MS0 predicts that a neutral Ta-on-La antisite in LaTa3O9 (Pnma) (52-atom cell, from the pure elements) (remark: doubtful: it includes the strain energy of another functional's geometry) has a defect formation enthalpy ΔHf of 7.01 eV.
MACE-MPA-0 (machine-learned potential) gives a neutral Ag vacancy in BaMgAgGa (R3m) (32-atom cell, from the pure elements) a defect formation enthalpy ΔHf of 0.75 eV.
PET-MAD-S 1.6 (machine-learned potential) gives a neutral Y vacancy (V_Y) (site 1 of 2) in Y8Si5As (No. 82) (supercell size: 28 atoms, reference: pure elements) a defect formation enthalpy ΔHf of 3.31 eV.
GGA-PBEsol gives the neutral Ag self-interstitial (Ag_i) in ReAgF6 (No. 148) (supercell size: 32 atoms, reference: pure elements) (remark: doubtful) a defect formation enthalpy ΔHf of 1.39 eV.